{"formula": "the reaction HCOOH* + O* → HCOO* + OH* on Mo(110) precovered with 10.7 O per nm²", "case": "1.12 nm² cell", "xc": "rev-vdW-DF2", "remark": "this method missed its lab check on clean surfaces' barriers; the layer rearranges into a lower form than its reference; the layer has a lower arrangement that the search missed", "energy barrier measured from the isolated adsorbed reactants [eV]": 0.26}
{"formula": "tetragonal magnesium metal", "sg": "I4/mmm, tetragonal", "xc": "r2SCAN + Boltzmann transport with electron-phonon scattering", "remark": "this method missed its lab check on Hall coefficients for a constant mean free path; in the main functional it relaxed into a higher symmetry; the lattice has imaginary phonons at 295 K in one or more functionals", "ordinary Hall coefficient for B ∥ a and ωcτ ≪ 1 at 295 K (RH < 0 for electrons) [×10⁻¹⁰ m³/C]": -0.587, "normal Hall coefficient at 295 K in a weak magnetic field parallel to c (negative for n-type conduction) [×10⁻¹⁰ m³/C]": -0.588, "low-field ordinary Hall constant at 295 K, averaged over field directions (positive if hole-like) [×10⁻¹⁰ m³/C]": -0.588, "295 K Hall mobility calculated from directional means (phonon scattering only) [cm2/V·s]": 18}